* Mo2N(001) (I41/amd)/GaS(0001) (P63/mmc): r2SCAN+rVV10 minimum atom–atom distance between film and substrate 2.51 angstrom, interfacial dipole shift -0.423 eV